First-principles data

According to HSE06, a sheet of In3GaSe3S has a computed maximum gap around the Fermi energy of 2.332 eV and a computed energy gap between occupied and unoccupied states of 2.332 eV.
At the r2SCAN+rVV10 level, the (0 1 0) CuMnSrTe$_{3}$ surface in No. 11 (8.3 Å thick layer) shows a magnetic moment per atom of 0.67 μB/atom.
According to HSE06, the (11$\bar{2}$0) CMgN$_{2}$ surface in No. 166 (6.5 Å thick layer) has a computed direct band gap of 4.934 eV.
At the BLYP level, a film with its surfaces parallel to the (11$\bar{2}$0) planes of CuIn$_{2}$Ni$_{2}$ (thickness ≈ 8 Å, indices referred to the ordered cell, Sn substituted for the outermost In) shows a density of states within about 0.2 eV of the Fermi energy of 0.661 states/eV per atom.